{"formula": "OH-terminated α-cristobalite SiO2(101) with 4.9 OH nm⁻² as single silanols", "case": "reaction O-AlMe2* + H2O2 → O-AlMe(OOH)* + CH4 (co-reactant's ligand exchange; following O-H* + AlMe3 → O-AlMe2* + CH4; the grafted Al is bonded to one O and one OH of the surface), computational cell spanning 1.63 nm^2", "xc": "transition-state theory on HSE06-D3(BJ)//r²SCAN+rVV10", "remark": "r2SCAN+rVV10 missed its lab check on barriers", "common logarithm of the reaction rate in s⁻¹ per open site under 1 Torr of reactant gas at 100 °C": 1.9, "common logarithm of the reaction rate in s⁻¹ per open site under 1 Torr of reactant gas at 200 °C": 1.8, "common logarithm of the reaction rate in s⁻¹ per open site under 1 Torr of reactant gas at 300 °C": 1.8, "common logarithm of the reaction rate in s⁻¹ per open site under 1 Torr of reactant gas at 400 °C": 1.8, "log10 of the first-order rate constant in s⁻¹ for barrier crossing from the adsorbed state at 100 °C": 2.7, "log10 of the first-order rate constant in s⁻¹ for barrier crossing from the adsorbed state at 200 °C": 4.8}